Simulation summary

At the r2SCAN-D4//ωB97X-D3(BJ) level, MoF<sub>4</sub>Cl⁻ formation by electron attachment to gas-phase MoF<sub>4</sub>Cl<sub>2</sub> with loss of a neutral chlorine atom (remark: not checked against measurements) shows a thermodynamic energy threshold E<sub>thr</sub> at 0 K of -0.94 eV.
According to r2SCAN-D4//ωB97X-D3(BJ), SH⁻ formation from Bi(SH)<sub>2</sub> by gas-phase DEA with loss of neutral Bi(SH) (remark: not checked against measurements) has a thermodynamic energy threshold E<sub>thr</sub> at 0 K of -0.21 eV.
At the PBE0-D3(BJ)//ωB97X-D3(BJ) level, the gas-phase ion-pair formation e⁻ + Cu(dmap) → Cu⁻ + dmap⁺ (rearranged) + e⁻ (dmap: 1-dimethylamino-2-propoxo) (remark: not checked against measurements) shows a thermodynamic energy threshold E<sub>thr</sub> at 0 K of 6.65 eV.
According to CCSD(T)//ωB97X-D3(BJ), the gas-phase electron-impact dissociative ionization e + AuI<sub>2</sub> → AuI⁺ + I + 2e (remark: not checked against measurements) has a thermodynamic energy threshold E<sub>thr</sub> at 0 K of 10.81 eV.
According to ωB97M-V//ωB97X-D3(BJ), Br⁻ production by DEA to gas-phase CH<sub>2</sub>Br<sub>2</sub> with CH<sub>2</sub>Br as the neutral fragment (remark: not checked against measurements) has a thermodynamic energy threshold E<sub>thr</sub> at 0 K of -0.54 eV.
According to PBE0-D3(BJ)//ωB97X-D3(BJ), ion-pair production in the gas phase (e + NbH<sub>2</sub> → NbH⁺ + H⁻ + e) (remark: not checked against measurements) has a thermodynamic energy threshold E<sub>thr</sub> at 0 K of 9.13 eV.
At the PBE0-D3(BJ)//ωB97X-D3(BJ) level, MoHF<sub>3</sub>⁻ formation by electron attachment to gas-phase MoH<sub>2</sub>F<sub>3</sub> with loss of a neutral hydrogen atom (remark: not checked against measurements) shows a thermodynamic energy threshold E<sub>thr</sub> at 0 K of 0.27 eV.
At the ωB97M-V//ωB97X-D3(BJ) level, the gas-phase electron-impact dissociative ionization e + HfCl<sub>2</sub>(NH<sub>2</sub>)<sub>2</sub> → HfCl(NH<sub>2</sub>)<sub>2</sub>⁺ + Cl + 2e (remark: not checked against measurements) shows a thermodynamic energy threshold E<sub>thr</sub> at 0 K of 11.82 eV.